Computed values

| Compound | Method | Remark | Energy in the hcp hollow less that in the fcc hollow [eV] |
|---|---|---|---|
| Co monomer on a monolayer of Cu strained pseudomorphically to Pt(111) | r2SCAN+rVV10 | the added element's arrangement is assumed | -0.027 |